CoCp(CO)2 adsorbed on Co/Si-terminated CoSi(100) precovered with 14.1 Si per nm², 1.56 nm² cell; rev-vdW-DF2 (remark: the surface itself rearranges); closest Co(ads)–Si(surf) contact: 2.47 Å; closest C(ads)–Si(surf) contact: 1.86 Å; closest O(ads)–Si(surf) contact: 1.74 Å; d_max(Co-C) within the adsorbate: 2.12 Å; longest C–C bond in the adsorbed species: 1.44 Å; d_max(C-O) within the adsorbate: 1.40 Å